Simulation summary

MnTl3K3O8 (No. 166) was studied in r²SCAN, where its electron density of states mass equals 0.45 m_e, its effective density of conduction states at 300 K equals 7.5e+18 per cm³, its distance to the next conduction band of its spin equals 0.86 eV, its hole mass equals 2.1 m_e, its hole density of states mass equals 2.3 m_e and its effective density of valence states at 300 K equals 8.9e+19 per cm³.

ordered Cs0.6Rb0.4H (No. 12) was studied in r2SCAN+rVV10, where its electron density of states mass equals 0.72 m_e, its effective density of conduction states at 300 K equals 1.5e+19 per cm³, its distance to the next conduction band equals 0.35 eV, its hole mass equals 2.0 m_e, its hole density of states mass equals 2.8 m_e and its effective density of valence states at 300 K equals 1.1e+20 per cm³.

Within r²SCAN, Pu2TlO6 (No. 162) is found to have an electron density of states mass of 1.3 m_e, an effective density of conduction states at 300 K of 3.5e+19 per cm³, a distance to the next conduction band of its spin of 0.82 eV, a distance to the conduction bottom of the other spin of 0.39 eV, a hole mass of 5.2 m_e and a hole density of states mass of 7.8 m_e.

C6H11O5N (No. 1) was studied in r2SCAN+rVV10, where its electron density of states mass equals 5.9 m_e, its effective density of conduction states at 300 K equals 3.6e+20 per cm³, its distance to the next conduction band equals 0.97 eV, its hole mass equals 7.3 m_e, its hole density of states mass equals 9.0 m_e and its effective density of valence states at 300 K equals 6.8e+20 per cm³.